First-principles data

- FeMnCo2Ni8 (P-31m): HSE06 hybrid DFT magnetic moment per atom 1.47 μ_B/atom
- PdNi<sub>4</sub>Cu<sub>4</sub> intermetallic (I4/mmm): HSE06 hybrid DFT magnetic moment per atom 0.30 μ_B/atom
- iron cobalt hafnium silicide FeCoHfSi<sub>2</sub> (I-4m2), (100)-oriented surface, 3.8 Å film: DFT (PBEsol) magnetic moment per atom 0.28 μ_B/atom
- Cs2IrClBr5 (I4mm), (100) surface, 3.7 Å film: BEEF-vdW magnetic moment per atom 0.11 μ_B/atom